First-principles data

According to DFT-r2SCAN, SrNiP (P-6m2) has a density of 4.95 g/cm³, a cohesive energy of 4.23 eV/atom and a states at Fermi level of 0.53 per eV per atom. According to r²SCAN+U, delafossite CuCoO2 (R-3m) has a density of 6.54 g/cm³ and an energy above competing phases of -10 meV/atom. According to DFT-HSE06, CrSeBr (P42/mmc) has a calculated band gap of 0.8 eV. At the at 0 K, r²SCAN level, NaPb2BiO6 (R3) shows a largest clamped Pockels coefficient r of 4.97 pm/V, a clamped n³r over the permittivity along the field in the best direction of 3.86 pm/V and a largest clamped n³r of 85.4 pm/V.